Simulation summary

With HSE06, we obtain for a neutral V_Sb center (site 1 of 3) in InGa5As3Sb3 [Pmm2] (24-atom host supercell) a computed gap between filled and empty levels of 0.000 eV. With r2SCAN, we obtain for a Ge_Al center (next to 3 P and 1 Sb) in ordered Ga0.5Al0.5P0.75Sb0.25 [P3m1] (12.5% Ge-doped) (remark: doubtful: the moment doesn't fit the electron count, so bands are partly filled on this k-mesh) a computed gap between filled and empty levels of 0.000 eV. Calculations on a Sb_Te center (site 3 of 3) in ordered In0.5Ga0.5Se0.625Te0.375 [Pm] (on 1 of 6 sublattice sites) with HSE06+D3(BJ) yield a computed gap between filled and empty levels of 0.000 eV. Calculations on a neutral V_Sn center in Cu2ZnSnO4 [C2/m] (32-atom host supercell) with DD-RSH-CAM yield a computed gap between filled and empty levels of 0.346 eV, a net spin moment of the cell of 4 μB and a largest spin moment on one atom of 0.701 μB. With DSH, we obtain for an As_O center in scheelite hafnium germanate (on 1 of 16 sublattice sites) a computed gap between filled and empty levels of 1.985 eV, a net spin moment of the cell of 1 μB and a largest spin moment on one atom of 0.235 μB. With r2SCAN, we obtain for a neutral As_In center in InGa2As3 [Pmm2] (24-atom host supercell) a computed gap between filled and empty levels of 0.000 eV. Calculations on a neutral V_P center (next to 1 Ga and 3 In) in ordered In0.75Ga0.25P0.75As0.25 [Amm2] (32-atom host supercell) with PBEsol yield a computed gap between filled and empty levels of 0.000 eV. With rVV10, we obtain for ordered InTe0.125S0.375Se0.5 [Pm] a computed gap between filled and empty levels of 0.135 eV.